compound & space group & system & theory & work function Φ [eV] \\
\hline
(0 4 1) GaLaSb2 surface & C2221 & - & r2SCAN+rVV10 & 3.76 \\
(0 0 1) NbSiBi surface & P4/nmm & - & DFT-r2SCAN & 4.60 \\
(3 1 0) ZnHf surface & Pm-3m & - & DFT-r2SCAN & 3.96 \\
CeZrC2 & R-3m & (10-14) surface & DFT-r2SCAN & 3.27 \\
Ru2RhGe3 & P212121 & (010) surface & DFT-r2SCAN & 4.57 \\
(1 7 0) In2PdY surface & Cmcm & - & DFT-r2SCAN & 3.60 \\
(0 0 1) OsRuLaSi2 surface & I-4m2 & - & DFT-PBEsol & 2.23 \\
Co3BeSi2 & Cmmm & (111) surface & DFT-r2SCAN & 4.71 \\
(1 0 2) Sn4AuRh surface & P4/mmm & - & DFT-r2SCAN & 4.28 \\
(4 2 -1) Sn2Ru10Ti5Si3 surface & C2/m & - & r2SCAN+rVV10 & 4.48 \\
(01-18) Ni7Sc3B2 surface & R-3m & without spin polarization & DFT-r2SCAN & 4.09 \\
(1 7 0) MoTiB3 surface & Cmcm & - & DFT-r2SCAN & 4.60 \\